Calculated properties

γ-Ge3N4 [Fd-3m] by DFT (LDA) => theoretical largest gap near E_F 2.032 eV, theoretical energy gap between occupied and unoccupied states 2.032 eV
ordered LuTa₀.₅Nb₀.₅O₄ [P2, no. 3], V_Lu⁰ center (site 1 of 2), cell size N_atoms = 24 by r2SCAN0 => theoretical largest gap near E_F 2.390 eV, theoretical energy gap between occupied and unoccupied states 2.143 eV, total spin magnetic moment of the cell 3 μ_B, maximum spin magnetic moment on a single atom 0.565 μ_B
In6Ga2Se5S3 [P3m1] by PBE+D3(BJ) => theoretical largest gap near E_F 0.459 eV, theoretical energy gap between occupied and unoccupied states 0.459 eV
MoSeTe [P-3m1, no. 164] by HSE06@PBE => theoretical largest gap near E_F 0.935 eV, theoretical energy gap between occupied and unoccupied states 0.935 eV
ordered In₀.₅GaAl₀.₅O₃ [R3, no. 146], Al_In⁰ center, cell size N_atoms = 40 by mBJ => theoretical largest gap near E_F 4.631 eV, theoretical energy gap between occupied and unoccupied states 4.631 eV
tetragonal ZnF₂, Hg_Zn center, sublattice concentration 1/16 by DFT (PBE) => theoretical largest gap near E_F 2.953 eV, theoretical energy gap between occupied and unoccupied states 2.953 eV [experiment: undoped ZnF2 (P42/mnm): band gap = 7.0 eV]
MgGeTi₂O₆ [R3, no. 146] by hybrid DFT (HSE06) => theoretical largest gap near E_F 2.754 eV, theoretical energy gap between occupied and unoccupied states 2.754 eV
ordered ZrSnS₂.₅Se₁.₅ [Cm, no. 8], Cl_S center (site 2 of 3), sublattice concentration 1/10 by LAK => theoretical largest gap near E_F 0.473 eV, theoretical energy gap between occupied and unoccupied states 0.000 eV
In2Ga3AlN6 [P3m1] by DFT (PBEsol) => theoretical largest gap near E_F 0.669 eV, theoretical energy gap between occupied and unoccupied states 0.669 eV
InGaAlAs₃ [P3m1, no. 156], Se_As center (next to 1 Ga and 3 In), sublattice concentration 1/12 by PBE+D4 => theoretical largest gap near E_F 0.267 eV, theoretical energy gap between occupied and unoccupied states 0.000 eV
ordered In₀.₈₇₅Ga₀.₁₂₅N [P3m1, no. 156] by hybrid DFT (HSE06) => theoretical largest gap near E_F 0.852 eV, theoretical energy gap between occupied and unoccupied states 0.852 eV
Al5P4As [I-4] by DFT (r2SCAN) => theoretical largest gap near E_F 1.882 eV, theoretical energy gap between occupied and unoccupied states 1.882 eV